Computed values

compound  system  method  remark  ZPE correction to E_a (adsorbed state → TS) [eV]  zero-point correction to the barrier measured from the separated reactants [eV]  ZPE contribution to E_coads of both molecules before reaction [eV]  zero-point energy correction to the reaction energy from separated reactants to separated products [eV]
low-cristobalite SiO2(101) with 4.9 NH2 per square nanometre  etch step (*O)2Si(OH)2 + H2O(g) + H2O(g) → (*O)Si(OH)3 + *OH + H2O(g) (H2O breaking the Si-O back bond, with a second H2O as the proton's relay; once the site has reacted with 1 H2O), cell area 1.63 nm²  r2SCAN+rVV10  the surface is metastable, as it has a lower form  -0.03  0.18  0.21  0.09